Relaxed structures from a DFT study of interstitial O near the interface of SiO2 on the polar faces of GaN

They can include metastable forms and reference structures, such as a clean host or a free molecule. Learned potentials proposed many of the starting structures, and made any amorphous part.

A periodic cell (Ga79H6N75O74Si33, charge +2), relaxed in r2SCAN:
267
Lattice="11.4786 0 0 -0.4415 11.4701 0 0.483 -0.349 25.1699" pbc="T T T"
N 2.3 8.845 0.435
N 8.456 7.198 0.507
N 4.592 11.109 0.6
N 9.38 4.177 0.698
N 6.248 4.88 0.744
N 3.224 5.729 0.711
N 0.118 6.475 0.708
N 5.407 8.011 0.678
N 1.01 3.461 0.846
N 10.705 9.554 0.828
N 7.718 10.352 0.845
N 1.883 0.453 0.853
N 10.315 1.183 0.902
N 7.195 1.92 0.893
N 4.104 2.716 0.96
Ga 10.251 7.726 1.243
Ga 4.069 9.343 1.21
Ga 3.714 0.874 1.341
Ga 11.123 4.734 1.348
Ga 8.017 5.429 1.26
Ga 1.878 7.058 1.254
Ga 7.197 8.545 1.314
Ga 1.024 10.081 1.315
Ga 6.755 0.108 1.379
Ga 8.977 2.424 1.426
Ga 2.76 3.994 1.43
Ga 4.996 6.205 1.363
Ga 0.561 1.698 1.497
Ga 5.876 3.18 1.512
Ga 9.452 10.884 1.484
N 1.901 7.037 3.246
N 10.252 7.764 3.243
N 4.091 9.308 3.219
N 6.75 0.109 3.344
N 3.679 0.878 3.329
N 11.15 4.712 3.312
N 8.06 5.482 3.256
N 4.985 6.249 3.307
N 7.19 8.526 3.277
N 1.023 10.058 3.282
N 0.583 1.667 3.422
N 8.952 2.421 3.385
N 5.867 3.177 3.429
N 2.767 3.969 3.367
N 9.418 10.834 3.413
Ga 9.381 4.221 3.947
Ga 3.217 5.761 3.942
Ga 0.125 6.509 3.889
Ga 8.509 7.248 3.925
Ga 5.415 8.04 3.914
Ga 2.351 8.804 3.927
Ga 10.744 9.53 3.936
Ga 1.914 0.364 3.96
Ga 10.29 1.154 4.021
Ga 7.191 1.886 4.002
Ga 4.083 2.665 3.992
Ga 1.002 3.462 3.991
Ga 6.311 4.982 3.962
Ga 7.638 10.304 3.961
Ga 4.545 11.067 3.956
N 1.898 0.365 5.92
N 7.174 1.894 5.944
N 4.074 2.674 5.948
N 1 3.447 5.929
N 9.382 4.215 5.901
N 6.293 4.98 5.912
N 3.232 5.75 5.896
N 0.136 6.502 5.871
N 8.508 7.256 5.903
N 5.428 8.035 5.897
N 2.356 8.813 5.899
N 10.752 9.546 5.896
N 7.64 10.31 5.926
N 4.55 11.072 5.928
N 10.29 1.138 5.974
Ga 8.941 2.425 6.529
Ga 5.854 3.194 6.542
Ga 2.753 3.979 6.55
Ga 11.151 4.717 6.524
Ga 8.05 5.465 6.545
Ga 1.91 7.024 6.503
Ga 10.287 7.779 6.505
Ga 6.757 0.109 6.572
Ga 3.654 0.874 6.552
Ga 0.597 1.656 6.56
Ga 4.988 6.258 6.565
Ga 7.188 8.538 6.55
Ga 4.118 9.297 6.576
Ga 1.019 10.067 6.571
Ga 9.416 10.797 6.551
N 1.932 7.029 8.44
N 6.772 0.107 8.54
N 3.649 0.875 8.509
N 0.611 1.65 8.523
N 8.926 2.411 8.463
N 5.838 3.195 8.493
N 2.722 3.997 8.498
N 11.145 4.7 8.479
N 8.027 5.435 8.503
N 4.999 6.261 8.543
N 10.29 7.784 8.467
N 7.212 8.543 8.536
N 9.436 10.773 8.517
N 4.147 9.293 8.565
N 1.023 10.074 8.559
Ga 10.279 1.139 9.014
Ga 0.163 6.502 9.005
Ga 8.533 7.221 9.03
Ga 7.163 1.924 9.126
Ga 4.047 2.701 9.058
Ga 9.38 4.176 9.106
Ga 2.348 8.781 9.137
Ga 4.553 11.115 9.141
Ga 1.913 0.383 9.225
Ga 0.982 3.439 9.182
Ga 6.259 4.947 9.214
Ga 3.224 5.755 9.173
Ga 5.485 8.008 9.221
Ga 10.762 9.519 9.217
Ga 7.679 10.322 9.205
N 10.252 1.135 10.893
N 3.953 2.737 10.941
N 0.232 6.508 10.877
N 8.435 6.835 10.918
N 7.115 1.965 11.078
N 9.387 4.108 11.056
N 3.24 5.764 11.106
N 2.386 8.795 11.092
N 4.536 11.146 11.142
N 0.892 3.423 11.213
N 6.155 4.888 11.241
N 7.725 10.405 11.177
N 1.934 0.416 11.288
N 5.515 8.049 11.269
N 10.851 9.499 11.279
Ga 4.125 9.335 11.493
Ga 11.093 4.829 11.605
Ga 6.777 0.21 11.749
Ga 0.433 1.568 11.722
Ga 8.931 2.333 11.659
Ga 5.673 3.079 11.737
Ga 9.556 10.888 11.731
Ga 3.734 1.041 11.77
Ga 2.71 3.991 11.793
Ga 7.957 5.185 11.782
Ga 1.942 6.998 11.785
Ga 10.633 7.666 11.919
O 8.692 7.784 11.891
Ga 1.148 10.07 11.929
Ga 4.932 6.248 11.989
Ga 7.074 8.851 12.12
O 10.629 6.051 13.068
O 10.957 0.336 13.213
O 4.841 2.068 13.221
H 2.714 3.986 13.317
H 1.597 7.016 13.279
O 8.954 2.016 13.435
O 6.65 -0.032 13.506
O 8.158 5.335 13.542
O 1.455 9.797 13.678
O 4.811 6.364 13.798
O 7.208 9.032 13.889
Si 9.837 0.97 14.287
Si 9.564 5.621 14.258
Si 7.017 10.511 14.544
Si 4.908 2.51 14.823
O 3.225 8.152 14.818
O 8.498 11.183 14.803
O 6.04 3.691 14.853
O 10.086 4.294 14.976
Si 2.398 9.539 14.952
O 3.521 10.724 14.975
Si 3.941 6.729 15.12
O 9.584 6.903 15.237
O 3.454 3.029 15.285
O 2.779 5.591 15.327
O 10.61 1.743 15.469
O 0.942 3.624 15.695
O 5.328 1.313 15.805
O 6.064 10.436 15.848
Si 2.458 4.125 15.942
Si 10.87 3.273 15.958
O 7.368 5.883 16.004
Si 4.648 11.197 16.052
Si 6.76 4.361 16.156
O 1.558 9.541 16.315
Si 8.499 7.001 16.434
O 4.781 6.856 16.533
O 7.874 3.33 16.698
O 8.178 8.578 16.665
O 10.524 9.876 16.85
O 5.598 4.505 17.279
O 10.316 3.398 17.485
O 2.628 4.172 17.522
Si 0.509 9.594 17.522
Si 9.046 9.684 17.5
O 4.103 10.876 17.53
O 8.169 11.029 17.681
O 9.113 6.504 17.845
Si 5.262 5.996 17.852
Si 8.781 3.243 18.054
O 0.529 8.17 18.309
O 0.922 10.797 18.546
O 6.602 6.494 18.661
O 8.534 1.864 18.835
Si 2.756 4.91 18.939
O 4.061 5.879 18.919
Si 8.016 0.343 18.987
Si 8.129 6.021 19.049
O 9.391 9.222 19.02
Si 4.865 -0.148 19.057
O 6.423 0.251 19.096
O 8.318 4.41 19.085
O 1.46 5.825 19.241
O 4.026 1.207 19.352
Si 0.988 7.325 19.615
O 2.933 3.698 19.972
O 4.038 10.073 20.041
Si 1.195 -0.109 20.066
O 1.628 1.442 20.255
Si 3.106 2.138 20.309
O 2.255 8.087 20.27
O 8.149 11.112 20.338
O 8.592 6.666 20.446
Si 9.43 10.133 20.37
O 10.7 11.122 20.501
O 11.226 7.169 20.663
Si 2.866 9.413 20.959
O 1.699 10.528 21.079
Si 9.762 7.396 21.296
O 9.463 8.98 21.492
O 3.878 2.207 21.731
O 5.415 0.082 22.306
O 3.249 8.978 22.491
Si 4.803 1.479 22.805
O 9.662 6.759 22.815
O 5.723 8.953 23.394
O 4.935 4.472 23.488
O 11.069 4.569 23.534
O 1.141 7.618 23.49
O 9.767 2.209 23.624
O 6.006 2.259 23.582
O 8.377 4.415 23.625
O 2.33 5.007 23.561
O 1.13 1.188 23.735
O 6.971 6.543 23.651
O 7.784 -0.252 23.808
O 4.276 6.896 23.785
O 8.297 8.623 23.839
Si 2.28 8.694 23.778
O 9.912 10.638 23.83
Ga 5.598 10.691 23.77
Ga 0.767 5.878 23.906
Si 8.529 7.038 23.931
O 1.582 10.17 23.895
O 3.721 0.938 23.951
Si 9.798 3.752 24.038
Ga 6.623 4.039 23.96
Ga 10.861 0.88 24.088
Si 3.774 5.37 24.082
Si 5.735 7.551 24.073
Si 8.443 10.159 24.239
Si 2.297 0.246 24.259
H 7.661 1.534 25.036
H 1.503 3.055 24.992
H 11.138 9.329 24.981
H 4.673 2.395 25.115

A periodic cell (Ga79H6N75O74Si33), relaxed in r2SCAN:
267
Lattice="11.4786 0 0 -0.4415 11.4701 0 0.483 -0.349 25.1699" pbc="T T T"
N 2.294 8.85 0.428
N 8.45 7.203 0.509
N 4.582 11.115 0.6
N 9.371 4.184 0.693
N 6.24 4.881 0.74
N 3.212 5.734 0.71
N 0.108 6.482 0.708
N 5.402 8.011 0.681
N 1.877 0.464 0.836
N 0.999 3.47 0.842
N 10.7 9.564 0.818
N 7.709 10.355 0.839
N 10.303 1.191 0.9
N 7.186 1.926 0.892
N 4.098 2.724 0.961
Ga 10.244 7.736 1.25
Ga 4.062 9.347 1.213
Ga 3.705 0.884 1.347
Ga 8.005 5.432 1.266
Ga 1.87 7.063 1.26
Ga 7.187 8.548 1.322
Ga 1.019 10.092 1.311
Ga 6.747 0.115 1.384
Ga 8.965 2.433 1.432
Ga 2.75 3.997 1.435
Ga 11.112 4.74 1.358
Ga 4.987 6.201 1.367
Ga 0.553 1.706 1.496
Ga 5.868 3.186 1.521
Ga 9.444 10.89 1.488
N 1.884 7.042 3.242
N 10.238 7.771 3.236
N 4.077 9.314 3.212
N 6.737 0.119 3.342
N 3.662 0.888 3.326
N 11.133 4.718 3.315
N 8.046 5.489 3.253
N 4.971 6.25 3.308
N 7.175 8.531 3.273
N 1.009 10.069 3.272
N 0.569 1.676 3.414
N 8.938 2.434 3.382
N 5.853 3.187 3.434
N 2.749 3.974 3.367
N 9.404 10.842 3.409
Ga 3.2 5.766 3.947
Ga 0.106 6.517 3.9
Ga 8.494 7.255 3.929
Ga 5.397 8.044 3.915
Ga 2.333 8.81 3.924
Ga 10.729 9.536 3.938
Ga 1.895 0.375 3.964
Ga 10.274 1.167 4.02
Ga 7.178 1.899 4.008
Ga 4.067 2.676 4.001
Ga 0.983 3.469 4.001
Ga 9.363 4.234 3.965
Ga 6.3 4.992 3.977
Ga 7.621 10.311 3.964
Ga 4.527 11.076 3.953
N 1.875 0.377 5.917
N 7.163 1.91 5.944
N 0.978 3.45 5.934
N 9.359 4.229 5.916
N 6.287 4.992 5.924
N 3.21 5.75 5.895
N 0.112 6.509 5.871
N 8.492 7.261 5.89
N 5.406 8.037 5.887
N 2.334 8.815 5.886
N 10.734 9.546 5.887
N 7.617 10.312 5.918
N 4.525 11.081 5.916
N 10.27 1.153 5.962
N 4.06 2.685 5.952
Ga 8.931 2.436 6.549
Ga 11.133 4.724 6.542
Ga 1.887 7.025 6.507
Ga 10.259 7.78 6.527
Ga 9.403 10.809 6.534
Ga 6.736 0.122 6.554
Ga 3.632 0.885 6.554
Ga 0.569 1.661 6.58
Ga 5.842 3.206 6.556
Ga 2.73 3.982 6.563
Ga 8.039 5.492 6.584
Ga 4.965 6.258 6.569
Ga 7.172 8.53 6.551
Ga 4.095 9.3 6.561
Ga 1.001 10.072 6.565
N 1.908 7.025 8.437
N 6.739 0.132 8.508
N 3.623 0.89 8.507
N 0.571 1.649 8.54
N 8.918 2.426 8.481
N 5.827 3.214 8.505
N 2.695 3.991 8.507
N 11.126 4.706 8.487
N 8.017 5.48 8.545
N 4.966 6.252 8.538
N 10.251 7.785 8.475
N 7.179 8.526 8.514
N 4.112 9.3 8.54
N 1.007 10.081 8.534
N 9.418 10.787 8.475
Ga 0.134 6.516 9.027
Ga 10.243 1.124 9.071
Ga 7.154 1.938 9.127
Ga 4.032 2.714 9.068
Ga 9.36 4.2 9.137
Ga 2.314 8.779 9.13
Ga 7.653 10.323 9.115
Ga 4.525 11.118 9.112
Ga 1.883 0.384 9.229
Ga 0.948 3.438 9.208
Ga 6.25 4.968 9.24
Ga 3.19 5.753 9.187
Ga 8.509 7.254 9.169
Ga 5.441 8.009 9.182
Ga 10.739 9.532 9.199
N 0.178 6.54 10.894
N 10.185 1.08 10.956
N 3.972 2.748 10.957
N 7.675 10.341 11.038
N 7.118 1.948 11.08
N 9.34 4.185 11.076
N 3.201 5.748 11.116
N 8.491 7.231 11.137
N 2.366 8.777 11.075
N 4.514 11.138 11.113
N 0.863 3.407 11.229
N 5.465 8.033 11.232
N 10.833 9.488 11.191
N 1.914 0.4 11.272
N 6.2 4.94 11.259
Ga 4.106 9.325 11.466
Ga 6.783 0.141 11.63
Ga 11.081 4.85 11.615
Ga 3.715 1.033 11.718
Ga 8.924 2.384 11.672
Ga 5.707 3.103 11.731
Ga 7.271 8.597 11.724
Ga 0.39 1.531 11.762
Ga 2.684 3.976 11.802
Ga 8.005 5.425 11.772
Ga 1.86 6.991 11.789
Ga 10.296 7.651 11.753
Ga 9.491 10.758 11.794
Ga 1.101 10.03 11.889
Ga 4.894 6.245 11.962
O 10.615 6.053 13.076
O 4.907 2.062 13.226
O 9.149 9.284 13.182
O 11.084 0.458 13.269
H 2.719 3.914 13.329
H 1.689 6.948 13.306
O 6.747 -0.134 13.399
O 9.021 2.101 13.466
O 8.163 5.36 13.573
O 7.728 9.099 13.641
O 1.538 9.8 13.635
O 4.859 6.443 13.79
Si 9.935 1.068 14.292
Si 9.585 5.624 14.264
Si 7.191 10.563 14.457
Si 4.984 2.443 14.824
O 9.001 -0.162 14.856
O 6.077 3.659 14.914
O 3.186 8.098 14.93
Si 2.411 9.517 14.94
O 10.117 4.323 15.039
O 3.594 10.648 14.977
Si 3.981 6.705 15.126
O 2.894 5.5 15.312
O 9.615 6.887 15.283
O 3.529 2.91 15.363
O 10.638 1.785 15.55
O 5.486 1.205 15.735
O 1 3.621 15.719
O 6.164 10.252 15.665
Si 2.538 4.058 15.945
Si 10.92 3.314 16.002
Si 4.783 11.091 15.982
O 7.402 5.856 16.067
Si 6.802 4.331 16.203
O 1.539 9.606 16.288
O 4.832 6.824 16.544
Si 8.543 6.971 16.473
O 8.195 8.549 16.692
O 7.923 3.308 16.751
O 10.507 9.904 16.879
O 5.647 4.476 17.338
O 10.376 3.444 17.541
O 2.688 4.151 17.527
Si 0.51 9.613 17.507
Si 9.036 9.675 17.525
O 4.331 10.802 17.501
O 8.112 10.993 17.718
Si 5.299 5.977 17.872
O 9.149 6.495 17.896
Si 8.844 3.244 18.095
O 0.539 8.178 18.286
O 0.943 10.803 18.539
O 6.629 6.482 18.7
O 8.625 1.848 18.864
Si 2.786 4.902 18.934
O 4.089 5.876 18.933
Si 4.92 -0.158 19.037
Si 8.042 0.352 19.035
O 9.396 9.218 19.042
O 8.351 4.398 19.131
Si 8.154 6.009 19.088
O 6.451 0.326 19.195
O 1.486 5.825 19.211
O 4.006 1.168 19.256
Si 1.006 7.325 19.589
O 2.953 3.685 19.965
O 4.062 10.061 20.007
Si 1.228 -0.109 20.061
O 2.273 8.092 20.231
O 1.664 1.438 20.256
Si 3.153 2.118 20.273
Si 9.467 10.129 20.391
O 8.184 11.107 20.375
O 8.611 6.668 20.48
O 10.732 11.125 20.494
O 11.248 7.154 20.645
Si 2.897 9.405 20.944
O 1.732 10.521 21.064
Si 9.798 7.389 21.316
O 9.526 8.977 21.507
O 3.984 2.186 21.652
O 5.347 0.024 22.331
O 3.256 8.937 22.465
Si 4.838 1.466 22.801
O 9.683 6.76 22.832
O 5.734 8.95 23.399
O 4.918 4.458 23.5
O 11.062 4.58 23.532
O 1.131 7.637 23.489
O 6.053 2.226 23.569
O 9.771 2.222 23.608
O 8.363 4.412 23.622
O 2.325 5.032 23.55
O 6.976 6.555 23.646
O 1.113 1.182 23.715
O 7.783 -0.254 23.796
O 4.276 6.899 23.79
O 8.318 8.629 23.824
Si 2.292 8.697 23.77
O 9.907 10.648 23.821
Ga 5.596 10.688 23.78
O 3.691 1.033 23.935
Ga 0.76 5.891 23.918
Si 8.531 7.044 23.938
O 1.636 10.193 23.863
Si 9.789 3.761 24.038
Ga 6.604 3.996 23.962
Ga 10.849 0.889 24.098
Si 3.773 5.372 24.083
Si 5.735 7.549 24.08
Si 2.305 0.274 24.245
Si 8.44 10.164 24.239
H 7.638 1.545 25.036
H 1.493 3.069 24.988
H 11.127 9.336 24.971
H 4.657 2.4 25.116

A periodic cell (Ga79H6N75O74Si33, charge -1, net moment 1 μB), relaxed in r2SCAN:
267
Lattice="11.4786 0 0 -0.4415 11.4701 0 0.483 -0.349 25.1699" pbc="T T T"
N 2.288 8.863 0.429
N 8.448 7.218 0.499
N 4.581 11.126 0.591
N 9.367 4.198 0.689
N 6.237 4.896 0.737
N 3.209 5.748 0.71
N 0.103 6.494 0.707
N 5.399 8.024 0.678
N 1.875 0.477 0.841
N 0.998 3.487 0.84
N 10.698 9.578 0.816
N 7.709 10.366 0.824
N 10.301 1.205 0.896
N 7.183 1.94 0.883
N 4.095 2.741 0.958
Ga 4.06 9.361 1.214
Ga 3.708 0.899 1.343
Ga 8.002 5.448 1.265
Ga 1.865 7.075 1.263
Ga 10.241 7.75 1.25
Ga 7.186 8.561 1.319
Ga 1.016 10.106 1.319
Ga 6.746 0.128 1.375
Ga 8.962 2.448 1.43
Ga 2.748 4.013 1.44
Ga 11.108 4.754 1.36
Ga 4.983 6.216 1.37
Ga 0.551 1.723 1.493
Ga 5.867 3.201 1.52
Ga 9.441 10.903 1.483
N 8.045 5.509 3.249
N 1.883 7.059 3.239
N 10.237 7.789 3.233
N 4.077 9.331 3.209
N 6.736 0.138 3.329
N 3.668 0.908 3.318
N 11.132 4.738 3.312
N 4.969 6.269 3.307
N 7.174 8.549 3.265
N 1.01 10.085 3.274
N 0.57 1.698 3.407
N 8.936 2.456 3.376
N 5.855 3.206 3.429
N 2.751 3.995 3.369
N 9.402 10.861 3.402
Ga 0.105 6.536 3.904
Ga 8.492 7.275 3.933
Ga 5.398 8.062 3.921
Ga 2.336 8.824 3.929
Ga 10.727 9.555 3.941
Ga 1.9 0.398 3.956
Ga 10.274 1.188 4.012
Ga 7.178 1.915 4.009
Ga 4.071 2.695 4.003
Ga 0.982 3.492 4.005
Ga 9.363 4.255 3.969
Ga 6.3 5.012 3.981
Ga 3.198 5.788 3.958
Ga 7.617 10.33 3.96
Ga 4.53 11.094 3.956
N 1.887 0.406 5.899
N 10.272 1.181 5.944
N 7.164 1.928 5.939
N 4.068 2.709 5.947
N 0.979 3.478 5.932
N 9.364 4.257 5.914
N 6.288 5.016 5.922
N 3.207 5.781 5.902
N 0.113 6.534 5.866
N 8.49 7.288 5.888
N 5.41 8.058 5.886
N 2.341 8.827 5.884
N 10.735 9.57 5.886
N 7.612 10.335 5.903
N 4.532 11.101 5.913
Ga 8.932 2.462 6.547
Ga 1.876 7.046 6.535
Ga 10.259 7.797 6.533
Ga 1.018 10.1 6.543
Ga 9.39 10.842 6.518
Ga 6.742 0.142 6.572
Ga 3.642 0.908 6.558
Ga 0.574 1.681 6.57
Ga 5.85 3.229 6.564
Ga 2.737 4.005 6.563
Ga 11.138 4.756 6.558
Ga 8.04 5.519 6.592
Ga 4.967 6.283 6.583
Ga 7.172 8.56 6.565
Ga 4.101 9.321 6.573
N 9.399 10.834 8.444
N 6.753 0.151 8.521
N 3.643 0.917 8.502
N 0.582 1.668 8.514
N 8.92 2.457 8.467
N 5.844 3.24 8.505
N 2.709 4.016 8.494
N 11.137 4.748 8.498
N 8.022 5.511 8.542
N 4.968 6.277 8.544
N 1.878 7.047 8.469
N 10.246 7.812 8.474
N 7.176 8.567 8.516
N 4.119 9.322 8.538
N 1.041 10.118 8.493
Ga 10.249 1.162 9.06
Ga 7.165 1.959 9.146
Ga 4.048 2.743 9.069
Ga 9.368 4.225 9.14
Ga 0.108 6.551 9.113
Ga 2.323 8.807 9.14
Ga 10.746 9.598 9.086
Ga 4.538 11.139 9.134
Ga 1.903 0.416 9.226
Ga 0.962 3.457 9.191
Ga 3.187 5.779 9.197
Ga 8.488 7.292 9.186
Ga 5.45 8.033 9.218
Ga 7.664 10.346 9.176
Ga 6.262 4.996 9.255
N 10.203 1.136 10.934
N 4.002 2.785 10.948
N 0.094 6.583 11.019
N 10.93 9.641 11.005
N 7.13 1.967 11.093
N 9.355 4.195 11.055
N 3.177 5.778 11.116
N 8.476 7.276 11.131
N 2.381 8.798 11.076
N 7.725 10.364 11.104
N 4.537 11.156 11.119
N 0.9 3.41 11.162
N 5.474 8.047 11.229
N 1.956 0.445 11.262
N 6.227 4.974 11.272
Ga 4.128 9.34 11.487
Ga 6.811 0.16 11.697
Ga 3.757 1.073 11.738
Ga 0.414 1.561 11.728
Ga 8.936 2.408 11.69
Ga 5.729 3.136 11.735
Ga 11.104 4.794 11.67
Ga 10.265 7.852 11.658
Ga 2.688 3.995 11.789
Ga 8.057 5.464 11.766
Ga 1.843 7.023 11.832
Ga 9.562 10.806 11.791
Ga 7.283 8.629 11.909
Ga 1.141 10.078 11.87
Ga 4.891 6.27 11.956
O 9.787 9.141 12.929
O 11.088 0.435 13.219
O 4.868 2.077 13.216
H 2.682 3.925 13.312
H 1.712 7.009 13.345
O 11.065 5.333 13.396
O 6.683 -0.013 13.466
O 9.044 2.067 13.475
O 8.381 5.314 13.525
O 1.548 9.802 13.612
O 7.176 8.973 13.702
O 4.775 6.303 13.787
Si 9.9 0.954 14.269
Si 9.771 5.371 14.33
Si 7.064 10.434 14.395
O 8.544 11.125 14.673
Si 4.937 2.458 14.817
O 6.098 3.613 14.9
O 3.222 8.095 14.899
Si 2.424 9.502 14.912
O 3.58 10.653 14.953
Si 3.93 6.657 15.117
O 3.475 2.968 15.294
O 9.757 6.728 15.258
O 9.878 4.143 15.366
O 2.765 5.524 15.361
O 10.607 1.607 15.572
O 6.145 10.357 15.748
O 5.357 1.246 15.791
O 0.911 3.534 15.784
Si 2.446 4.044 15.936
O 7.456 5.758 16.037
Si 4.735 11.117 15.992
Si 10.854 3.12 16.112
Si 6.829 4.25 16.207
O 1.553 9.551 16.266
Si 8.634 6.857 16.402
O 4.811 6.761 16.522
O 8.275 8.441 16.624
O 7.859 3.176 16.838
O 10.53 9.868 16.873
O 5.645 4.425 17.312
O 2.678 4.078 17.516
Si 0.533 9.581 17.488
Si 9.052 9.589 17.48
O 4.202 10.788 17.487
O 10.357 3.16 17.677
O 8.136 10.913 17.708
Si 5.301 5.921 17.841
O 9.174 6.395 17.867
Si 8.794 3.111 18.168
O 0.562 8.163 18.303
O 0.973 10.782 18.51
O 6.637 6.419 18.668
Si 2.784 4.85 18.907
O 4.094 5.812 18.913
Si 4.857 -0.218 19.02
Si 8 0.221 19.03
O 8.513 1.745 18.97
O 9.393 9.116 19.004
Si 8.164 5.941 19.054
O 6.412 0.161 19.16
O 8.351 4.329 19.16
O 1.485 5.779 19.167
O 4.013 1.145 19.288
Si 1.008 7.266 19.58
Si 1.2 -0.157 20.033
O 2.92 3.647 19.962
O 3.987 10.019 20.006
O 1.659 1.377 20.277
Si 3.135 2.087 20.283
O 2.271 7.997 20.273
Si 9.457 10.044 20.34
O 8.611 6.617 20.449
O 8.131 10.956 20.366
O 10.683 11.096 20.402
O 11.251 7.061 20.633
Si 2.844 9.349 20.949
O 1.638 10.423 21.055
Si 9.8 7.325 21.288
O 9.575 8.92 21.478
O 3.954 2.186 21.671
O 5.344 0.031 22.324
O 3.237 8.936 22.479
Si 4.831 1.469 22.801
O 9.667 6.731 22.819
O 5.736 8.957 23.393
O 4.909 4.462 23.504
O 11.062 4.582 23.531
O 1.107 7.653 23.502
O 6.046 2.233 23.565
O 9.77 2.23 23.605
O 8.355 4.409 23.618
O 2.319 5.051 23.55
O 6.975 6.566 23.645
O 1.116 1.199 23.719
O 7.782 -0.246 23.785
O 4.277 6.906 23.788
O 8.332 8.64 23.799
Si 2.272 8.708 23.782
Ga 5.595 10.695 23.771
O 9.908 10.661 23.809
O 3.696 1.027 23.945
Ga 0.751 5.901 23.919
Si 8.531 7.054 23.927
O 1.62 10.206 23.868
Si 9.784 3.769 24.036
Ga 6.597 4.003 23.961
Ga 10.851 0.9 24.095
Si 3.769 5.384 24.084
Si 5.733 7.558 24.078
Si 8.442 10.173 24.224
Si 2.302 0.284 24.252
H 7.636 1.561 25.027
H 1.493 3.088 24.986
H 11.129 9.349 24.969
H 4.653 2.421 25.113
